Calculated properties

Task: estimate the PBEsol result for the band of the Si-Si stretch of SiH bonded to Ge and two Si (mixed with the motion of the slab's own bonds; one mode per cell) at the reacting site after the step SiH2* → SiH* + H* (bridging neighbouring atoms of two dimers in one row (Si and Ge)) on otherwise adsorbate-free Si(001)(2×1) (supercell cross-section 2.4 nm²) (remark: not checked against measurements; the product may have lower forms; rough, from few k-points).
Answer: IR intensity per cell summed over both in-plane directions 52 km/mol

Q: What does PBEsol give for the band of the skeletal bend at N bonded to two C and Si (mixed with the skeletal bend at Si bonded to C and three N; one mode per cell) at the reacting site after the step N-H* + SiMe2(NMe2)2 → N-SiMe(NMe2)2* + CH4 on β-Si₃N₄(0001) with 6.0 NH₂/nm² and 6.0 NH/nm² (supercell cross-section 1.5 nm²) (remark: not checked against measurements; the product may have lower forms)?
A: The infrared intensity per cell for polarization perpendicular to the surface is 2.5 km/mol.